Simulation summary

| Crystal | Symmetry | Functional | B_0 [GPa] |
|---|---|---|---|
| titanium tritelluride (TiTe3) | P2_1/m, monoclinic | r2SCAN+D4 | 31 |
| TlSn2Te3 | P-3m1, trigonal | r²SCAN | 36 |
| monobasic lead sulfate (Pb2O(SO4)) | C2/m, monoclinic | r²SCAN | 45 |
| SrAu2Ge2 | I4/mmm | r2SCAN+rVV10 | 84 |
| Pd6BeSb2 | P-62m | r²SCAN | 151 |
| Ag6Au3Cd2 | P-1, triclinic | r²SCAN | 110 |
| Nb4PTe4 | Pbam, orthorhombic | r²SCAN | 18 |
| InAlBi2 | I-42d, tetragonal | r²SCAN | 40 |